Calculated properties

ScLaO₂S (P4mm, No. 99) by r2SCAN shifted to the HSE06 gap -> direct absorption edge (α = 1 μm⁻¹) 4.77 eV, calculated offset of the absorption onset above the band gap 0.41 eV, direct absorption edge (α = 10 μm⁻¹) 5.22 eV, α_dir(589 nm) 0.00 per μm, photovoltaic efficiency limit of a 0.5 μm film from direct optical transitions 0.0 %
stannous metaphosphate (P2₁/c, No. 14) by r2SCAN+rVV10 shifted to the HSE06 gap -> direct absorption edge (α = 1 μm⁻¹) 5.68 eV, calculated offset of the absorption onset above the band gap 0.14 eV, direct absorption edge (α = 10 μm⁻¹) 5.81 eV, α_dir(589 nm) 0.00 per μm, photovoltaic efficiency limit of a 0.5 μm film from direct optical transitions 0.0 %